With HSE06, we obtain for neutral interstitial hydrogen (H_i) in trigonal V2BaF6 (P-31m, #162) (pure-element reservoirs, 27-atom supercell) (remark: not the ground state; doubtful: it includes the strain energy of another functional's geometry) a formation enthalpy of 1.81 eV.
Calculations on a neutral oxygen vacancy defect (Vac_O) in cubic NbCrBa2O6 (Fm-3m, #225) (pure-element reservoirs, 40-atom supercell) with TM (remark: not the ground state; doubtful: it includes the strain energy of another functional's geometry) yield a formation enthalpy of 5.69 eV.
With HSE06, we obtain for a neutral native molybdenum interstitial (Mo_i) in monoclinic potassium dithiomolybdate (K2MoO2S2) (C2/c, #15) (pure-element reservoirs, 28-atom supercell) (remark: doubtful) a formation enthalpy of 2.69 eV.
With MACE-MPA-0 (machine-learned potential), we obtain for a neutral tellurium vacancy defect (Vac_Te) (site 4 of 7) in trigonal ScGeSb3Te7 (P3m1, #156) (pure-element reservoirs, 36-atom supercell) (remark: doubtful: it includes the strain energy of another functional's geometry) a formation enthalpy of 1.86 eV.
With SevenNet-0 (machine-learned potential), we obtain for a neutral La interstitial in La3SeO3 (R-3) (28-atom cell, from the pure elements) (remark: doubtful) a formation enthalpy of 2.93 eV.
With r2SCAN, we obtain for a neutral iron-on-lanthanum antisite (Fe_La) in rhombohedral SnFeLa2O6 (R-3, #148) (pure-element reservoirs, 40-atom supercell) (remark: not the ground state; doubtful: the run may have ended in a false, metastable or unconverged electronic or spin state) a formation enthalpy of 6.26 eV.
Calculations on a neutral Ag vacancy (next to 3 Ag, 3 Ir and 8 Sc) in Sc4IrAg3 (R-3m) (32-atom cell, from the pure elements) with PET-OMat-S (machine-learned potential) yield a formation enthalpy of 0.85 eV.
Calculations on a neutral tellurium vacancy defect (Vac_Te) (site 2 of 2) in tetragonal BiCu2LaO2Te2 (P4mm, #99) (pure-element reservoirs, 32-atom supercell) with r2SCAN yield a formation enthalpy of 2.70 eV.
Calculations on a neutral Te-on-Pt antisite (next to 3 S and 3 Se) in Pt3S2Se2Te2 (P3m1) (36-atom cell, from the pure elements) with r2SCAN (remark: doubtful: it includes the strain energy of another functional's geometry) yield a formation enthalpy of 1.94 eV.
Calculations on neutral interstitial boron (B_i) in tetragonal GaIr2Ti (I4/mmm, #139) (pure-element reservoirs, 32-atom supercell) with PET-MAD-S 1.6 (machine-learned potential) yield a formation enthalpy of 2.06 eV.
With r2SCAN+SOC, we obtain for a neutral titanium vacancy defect (Vac_Ti) (next to 6 N) in tetragonal NbTi4CN4 (I4/mmm, #139) (pure-element reservoirs, 50-atom supercell) (remark: doubtful: it includes the strain energy of another functional's geometry) a formation enthalpy of 3.01 eV.
With LDA, we obtain for a neutral mercury-on-silicon antisite (Hg_Si) in orthorhombic HgCu2SiSe2Te2 (Fmm2, #42) (pure-element reservoirs, 32-atom supercell) (remark: doubtful: it includes the strain energy of another functional's geometry) a formation enthalpy of 0.60 eV.